First-principles data

| crystal | space group | system | functional | remark | result |
|---|---|---|---|---|---|
| diamond cubic Si | Fd-3m | substitutional C adjacent to Ni at an interstitial site, charge 0, atom: Si with 1 C at 2.00 Å, 1 Ni at 2.26 Å and 3 Si at 2.39 to 2.49 Å, 2.0 Å from the defect | HSE06 ΔSCF on r2SCAN geometries | such values missed their lab check; one k-point can split like atoms by about 0.3 eV; the frozen core may make Si's shifts 10 to 20% too large | Si 2p XPS chemical shift relative to the defect-free host 0.64 eV |
| amorphous 1:4:1 indium-gallium-zinc oxide | - | Ga atom (neighbours O at 1.79, 1.88 and 1.92 Å; nearest metal In at 3.12 Å; 1.79 Å from the defect) with the most spin in its sphere at an O vacancy (charge +1; the missing O was bonded to 1 In and 2 Ga; nearest metals In at 1.4 Å, Ga at 1.8 Å, Ga at 3.2 Å, Ga at 3.3 Å and Ga at 3.4 Å) | r2SCAN | not checked against measurements; a learned potential made the glass; this method's Ga and In couplings were 30 to 70% too small in two measured radicals; the isotropic part lacks core polarization; this form is never the stable one in HSE06 | isotropic hyperfine coupling a_iso of gallium-69 1093 MHz; smallest-magnitude principal value of the ⁶⁹Ga hyperfine tensor 1037 MHz; ⁶⁹Ga HFC tensor principal value of intermediate magnitude 1041 MHz; largest-magnitude ⁶⁹Ga A-tensor principal component 1202 MHz |
| bond scission of adsorbed CHCHCCHC that gives CCHCCHC* and H* on nickel (111) | - | - | rev-vdW-DF2 | not checked against measurements | reaction energy with each species adsorbed separately 0.12 eV |
| hydrolytic cleavage of the silicon–oxygen bond of the SiO2 model compound SiF3-OSiH3 facilitated by aqueous H2SO4 | - | 1 M pre-complexed etchant, +3 explicit H2O, associative route | ωB97M-V/C-PCM//B3LYP-D4 | this method missed its lab check | largest free energy barrier at 25 °C measured from the reactants or any preceding minimum 54.8 kJ/mol; log10 of the reaction rate per bond in 1/s from the Eyring equation at 25 °C with the preassociated etchant complex at 1 M 3.2 |
| amorphous HfO2 film surface with an areal OH density of 6.7/nm² | - | H2O adsorbed on a full inhibitor layer of 3-hexyne (bound by hexyne + H* → C6H11*; 2.5 per nm²), surface cell area 1.19 nm² | r2SCAN+rVV10 | one patch of a glass that a learned potential made | change in the cell's dipole moment on adsorption (positive if its positive end points outward) -0.06 e Å; zero-point energy correction to the adsorption energy 0.11 eV; harmonic ΔS of adsorption at 250 °C and 1 bar -154 J/(mol K) |
| α-cristobalite SiO2(101) (4.9 single silanols per nm²) with adsorbed Si2H6 | - | non-dissociative adsorption, θ = 0.61 nm⁻² | r2SCAN+rVV10 | - | shortest nonbonded Si···O distance between adsorbate Si and surface O 3.40 Å; largest change in d(Si–H) from the free to the adsorbed molecule -0.003 Å; largest change in Si-Si bond length on adsorption 0.002 Å |
| CF4 adsorbed on bare CoSi2(111), ending in a Si-Co-Si trilayer | - | coverage 0.91 per nm², intact | r2SCAN+rVV10 | - | E_def(surface) 0.00 eV; adsorbate preparation energy 0.00 eV; interaction energy of the strained adsorbate and surface in the distortion/interaction analysis -0.18 eV; adsorption energy contribution from nonlocal vdW correlation -0.14 eV; ΔZPE of adsorption 0.01 eV; highest harmonic ν̃ of the adsorbate 1240 1/cm |
| TiAl | P4/mmm | O trapped at a vacancy of Ti | r2SCAN+rVV10 on rescaled r2SCAN geometries | not checked against measurements; run without spin, though r2SCAN would give the crystal moments | common logarithm of the vacancy content per matrix atom that puts half of the O in O–vacancy complexes at 100 °C -7.8; common logarithm of the vacancy content per matrix atom that puts half of the O in O–vacancy complexes at 400 °C -4.7; common logarithm of the vacancy content per matrix atom that puts half of the O in O–vacancy complexes at 800 °C -3.3 |
| 4H-SiC | - | Cl at an interstitial site, ground-state configuration along the migration path | r2SCAN | not checked against measurements | lowest principal value of the force dipole tensor at defect charge q = +1, Fermi level at the top of the valence band (positive when it dilates the crystal) 11.7 eV; middle eigenvalue of the elastic dipole tensor, charge state +1, EF at the valence band maximum (positive for lattice expansion) 16.9 eV; P_max(q = +1, EF = E_VBM), largest eigenvalue of the elastic dipole tensor (positive = expansion) 43.3 eV |
| wurtzite AlN | P6_3mc | B-on-Al substitution adjacent to a vacant Al site, charge -2, spin 1/2, about C1 symmetry, nucleus: Al with 4 N at 1.87 to 1.92 Å, 4.29 Å from the atom with the most spin | HSE06 | - | quadrupole coupling constant CQ(²⁷Al) 2.45 MHz; electric field gradient asymmetry parameter 0.60; Voronoi spin population of the atom 0.010 electrons; site-projected net spin of s character (PAW sphere) 0.002 electrons; Np↑ − Np↓ in the atom's PAW sphere 0.005 electrons; d-orbital spin population in the atom's PAW sphere 0.001 electrons |
| bare W(100) | - | one impact of a neutral 25 eV He atom, incident along the normal, on a line that passes 0.70 Å from W at the top and 1.64 Å from W 1.5 Å below the top, slab at 0 K, depths below the host's highest atom, negative above it | r2SCAN molecular dynamics | one trajectory, not a mean | potential energy change ΔV at 0.4 fs along the trajectory 0.02 eV; potential energy change ΔV at 2.2 fs along the trajectory 0.09 eV; potential energy change ΔV at 4.1 fs along the trajectory 0.24 eV; potential energy change ΔV at 6 fs along the trajectory 1.25 eV; potential energy change ΔV at 8.1 fs along the trajectory 12.83 eV; potential energy change ΔV at 8.6 fs along the trajectory 15.12 eV |
| BeO | P6_3mc | 1/3[-12-10](10-10) slip, glide-plane interlayer distance 1.55 Å, biaxially compressed by 2% parallel to the slip plane | r2SCAN | - | slip vector magnitude 2.637 Å |
| amorphous Ga-Zn oxide (Ga:Zn = 5:1) | - | O atom (bonded to 3 Ga; 2.19 Å from the defect) at interstitial H (charge -1; as a hydroxyl; nearest metals Ga at 2.3 Å, Zn at 2.8 Å, Ga at 3.0 Å, Ga at 3.1 Å and Ga at 3.1 Å) | HSE06 on r2SCAN geometries | such values missed their lab check; a learned potential made the glass; metals trap two of the electrons, and in HSE06 such forms are almost never as stable as charge +1 | ¹⁷O NMR quadrupolar coupling parameter C_Q 4.11 MHz |
| wurtzite GaN | P63mc | interstitial F, in its lowest form at each charge | HSE06 | not checked against measurements | lowest principal value of the force dipole tensor at defect charge q = +1, Fermi level at the top of the valence band (positive when it dilates the crystal) 9.1 eV; middle eigenvalue of the elastic dipole tensor, charge state +1, EF at the valence band maximum (positive for lattice expansion) 11.1 eV; P_max(q = +1, EF = E_VBM), largest eigenvalue of the elastic dipole tensor (positive = expansion) 22.9 eV |
| low-density a-InGaZnO4 model with ρ = 4.75 g·cm⁻³ | - | Ga atom (bonded to 4 O; 3.05 Å from the defect) at interstitial H (charge -1; as a hydroxyl; nearest metals Ga at 2.3 Å, In at 2.6 Å, Zn at 3.0 Å, Ga at 3.1 Å and In at 3.1 Å) | LAK on r2SCAN geometries | such values missed their lab check; a learned potential made the glass; metals trap two of the electrons, and in HSE06 such forms are almost never as stable as charge +1 | gallium-71 quadrupolar coupling C_Q -13.8 MHz |
| reaction AlOCl(g) + e⁻ → AlCl⁺(g) + O(g) + 2e⁻ | - | - | r2SCAN-D4//ωB97X-D3(BJ) | not checked against measurements | thermochemical onset at 0 K 13.52 eV |
| gas-phase reaction BH2F → BH2 + F | - | - | a collision-limit estimate on PBE0-D3(BJ) | not checked against measurements | log10 of an upper bound on the high-pressure rate constant in s⁻¹ at 200 °C -59.4; log10 of an upper bound on the high-pressure rate constant in s⁻¹ at 300 °C -46.0; log10 of an upper bound on the high-pressure rate constant in s⁻¹ at 400 °C -36.6 |
| Si2N2O | Cmc2_1 | O antisite on the N site adjacent to H at an interstitial site, most stable geometry for each charge state | HSE06 | not checked against measurements | hydrostatic strain-induced shift in formation energy for charge state q = 0 at ΔV/V = -1.5% 56 meV; hydrostatic strain-induced shift in formation energy for charge state q = 0 at ΔV/V = +1.5% -53 meV; formation enthalpy change of the defect in charge state 0 with -2% equibiaxial strain in the (001) plane 209 meV; formation enthalpy change of the defect in charge state 0 with +2% equibiaxial strain in the (001) plane -213 meV; change in defect formation energy at -1% strain under uniaxial stress along [100], charge state 0 1 meV; change in defect formation energy at +1% strain under uniaxial stress along [100], charge state 0 -4 meV |
| bond scission of adsorbed CH3N(CH2)CH2 that gives CH3N(CH)CH2* and H* on molybdenum (110) | - | - | rev-vdW-DF2 | this method missed its lab check | reaction barrier measured from the adsorbed reactant 0.61 eV |
| one Ti atom on free-standing monolayer 1T-HfS2 with two S vacancies, one in each face and as close as they can be | - | - | rev-vdW-DF2 on r2SCAN+rVV10 geometries | not checked against measurements; the highest hop lies on one face, not in the crossing | permeation barrier across the sheet, referenced to the landing site 2.03 eV |
| the reaction Ru(cyclo[CCHCHCHCHCH])(chd)* → Ru(chd)* + cyclo[CCHCHCHCHCH]* on Ru(0001) precovered with 7.5 CO per nm² | - | 1.59 nm² cell, chd: 1,3-cyclohexadiene | RPBE//rev-vdW-DF2 | this method puts whole depositions too far uphill | reaction energy with each species adsorbed separately 0.28 eV |
| ordered Hf0.5Zr0.5O2 | Pc | C-on-O substitution adjacent to a vacant O site, polar orthorhombic phase, Hf and Zr in alternate (001) planes, charge -1, spin 1/2, on the O site with 1 Hf and 2 Zr at a mean 2.11 Å and the O site with 2 Hf and 2 Zr at a mean 2.19 Å, about C1 symmetry, nucleus: Zr with 6 O at 2.11 to 2.23 Å, with the most spin | r2SCAN on HSE06 geometries | this charge is never the stable one; the isotropic part lacks core polarization; in a test radical the isotropic part was over 25% off the all-electron value | ⁹¹Zr dipolar hyperfine term T (A∥ = a_iso + 2T) -16.6 MHz |
| ZrO2 in the tetragonal P42/nmc phase with 6.25% titanium substitution on the cation sublattice | - | zero stress, one Zr30Ti2O64 special quasirandom structure (SQS) | r2SCAN+rVV10 | - | effective CN of Ti 4.2; mean bond distance of Ti to its bonded neighbours 1.889 Å; effective CN of Zr 6.6; mean bond distance of Zr to its bonded neighbours 2.148 Å; effective CN of O 3.1; mean bond distance of O to its bonded neighbours 2.127 Å |
| breakdown of CH3N(CH3)CH2CHCH2 already adsorbed on Al-terminated θ-CuAl2(001) into co-products N(CH3)2* and CH2CHCH2* | - | - | RPBE//rev-vdW-DF2 | not checked against measurements | reaction energy with each species adsorbed separately -0.55 eV |
| gaseous SiH(NEt2) | - | name: (diethylamido)hydridosilicon | binary-encounter-Bethe (BEB) theory on Hartree-Fock orbitals with an ωB97M-V threshold | not checked against measurements | electron-impact total ionization cross section (TICS) at 10 eV 0.539 Å²; electron-impact total ionization cross section (TICS) at 12 eV 1.34 Å²; electron-impact total ionization cross section (TICS) at 15 eV 2.84 Å²; electron-impact total ionization cross section (TICS) at 20 eV 6.43 Å²; electron-impact total ionization cross section (TICS) at 30 eV 11.7 Å²; electron-impact total ionization cross section (TICS) at 50 eV 15.8 Å² |
| intermediate in the aqueous cleavage of the Ge-Ge bond of Ge(GeH3)(OH)2-GeH3 (a cluster model of germanium) by HF2⁻ | - | 3 further explicit waters, etchant at 1 mol/L, associative path; at this point: adduct | ωB97M-V/SMD//B3LYP-D4 | - | WBI(Ge–Ge_leaving) 0.93; IAO partial charge of the central Ge 0.94 e; IAO atomic charge on the departing Ge atom 0.25 e; Wiberg bond index of the newly formed Ge–F bond 0.35 |
| CrB-type SrGe | Cmcm | r2SCAN structure, axes c < a < b | r2SCAN | - | ballistic conductance per unit area across the (111) plane 0.214 ×10¹⁵ S/m² |
| reaction SiS2(g) + e⁻ → SiS⁻(g) + S(g) | - | - | B2GP-PLYP-D3(BJ)//ωB97X-D3(BJ) | not checked against measurements | thermochemical onset at 0 K 2.93 eV |
| Si–Si oxidation by HO2⁻(aq) in silicon modeled as the SiH(SiH3)2-SiH3 cluster | - | microsolvated by 3 additional H2O, c(etchant) = 1 mol/L, oxidation in multiple steps | LC-ωPBE-D3(BJ)/SMD//B3LYP-D4 | this method missed its lab check | reactant-complex free energy at 25 °C, referenced to the free reactants 27.2 kJ/mol; ΔG‡(TS1) vs. separated reactants (Si–O formation, 25 °C) 35.2 kJ/mol; Gibbs energy of the uncleaved intermediate referenced to infinitely separated reactants at 25 °C 20.8 kJ/mol; Gibbs free energy of TS2 (Si–O formation, Si–Si and O–O cleavage, H transfer) relative to the separated reactants at 25 °C 62.6 kJ/mol; Gibbs free energy of the product complex relative to the separated reactants at 25 °C -470.0 kJ/mol |
| Al substituting for one Nb atom at a depth of 0.7 Å in Si-terminated NbSi2(10-12) | - | - | rev-vdW-DF2 | - | height of Al relative to the top atomic plane of the clean surface -0.65 Å; shift of Al from its lattice site 0.19 Å; minimum Al–Si interatomic distance 2.61 Å; minimum Al–Nb interatomic distance 3.09 Å; Bader charge on Al 1.15 e; maximum host-atom displacement 0.93 Å |
| CH3* on CH-precovered Ir(111), 7.8 CH nm⁻² | - | supercell area of 1.03 nm² | rev-vdW-DF2 | - | total net Bader charge summed over the adsorbate atoms -0.15 e; Δφ on adsorption 0.02 eV; highest unscaled harmonic adsorbate frequency ω_max 3029 1/cm |
| tmeda adsorbed on Ni-terminated δ-Ni2Si(100) (axes b < a < c) | - | tmeda: tetramethylethylenediamine | optB88-vdW//rev-vdW-DF2 | the same calculation in rev-vdW-DF2 missed its lab check | adsorption energy E_ads (negative = bound) -2.56 eV; formation energy relative to CH4(g), NH3(g) and H2(g) 3.16 eV |